Task: estimate the the Bethe-Salpeter equation (on r2SCAN's bands) result for Cs$_{3}$H$_{2}$F [P4/mmm].
Answer: Bethe-Salpeter binding energy E$_{b}$ of the first singlet exciton 0.506 eV, splitting between the lowest singlet and the lowest bright exciton 0.000 meV and exciton singlet–triplet splitting 412.0 meV

Q: What does r2SCAN+rVV10 give for Nb$_{3}$O$_{4}$N$_{2}$Br [Pmm2]?
A: The magnetization M is 0.00 μB per atom.

Task: estimate the r2SCAN result for HgGaF$_{4}$ [P2$_{1}$/c].
Answer: magnetization M 0.00 μB per atom

Task: estimate the r2SCAN result for BaOs$_{4}$Sb$_{12}$ [Im$\bar{3}$].
Answer: formation energy per atom -0.23 eV atom⁻¹

Task: estimate the r2SCAN result for Hf3Ru2RhSn3 [P-62m].
Answer: theoretical bandgap 0.00 eV

Q: What does r2SCAN give for LiFeIr$_{2}$ [P4/mmm]?
A: The mean atomic volume is 12.6 Å3/atom.

Q: What does r2SCAN+rVV10 give for CsSbB$_{6}$O$_{12}$ [R3]?
A: The formation energy per atom is -2.40 eV atom⁻¹.

Task: estimate the r2SCAN+rVV10 result for hexagonal LaBr$_{3}$.
Answer: formation energy per atom -2.30 eV atom⁻¹
Measurements on LaBr3 (P63/m) find a formation enthalpy of -907.09 kJ/mol (298 K).

Q: What does PBEsol against the same mixture give for Rb3NaPb4O6 [R3] (compare: mixture)?
A: The ΔE vs. competing-phase mixture (PBEsol) is 24 meV atom⁻¹.

Q: What does r2SCAN give for HfRe [Fd-3m]?
A: The formation energy per atom is -0.13 eV atom⁻¹.

Q: What does r2SCAN give for CaRhGeH [P4/nmm]?
A: The formation energy per atom is -0.49 eV atom⁻¹.

Q: What does PBEsol give for TiW2B4 [Immm]?
A: The mean atomic volume is 9.4 Å3/atom.